Calculated properties

When the (110) facet of HfZr2Ti2N5 [I4/mmm, tetragonal] (4.5 Å thick layer) is calculated with PBE, the electronic density of states near the Fermi level (within about 0.2 eV) is 0.556 states/eV per atom.

We ran LDA on the (10-10) facet of RhCo [R-3m, rhombohedral] (6.0 Å thick layer) and found that its electronic density of states near the Fermi level (within about 0.2 eV) is 1.796 states/eV per atom, its spin polarisation near the Fermi level is -17.39 % and its highest spin magnetic moment among all atomic sites is 1.784 μ_B.

When rock-salt YSb [Fm-3m, cubic] is calculated with PBE, the electronic density of states near the Fermi level (within about 0.2 eV) is 0.145 states/eV per atom.

We ran r²SCAN on a (010) slab of Ba2GeSi (~8 Å thick, indexed on the ordered crystal's axes, outermost Si replaced by Pb) and found that its electronic density of states near the Fermi level (within about 0.2 eV) is 0.827 states/eV per atom.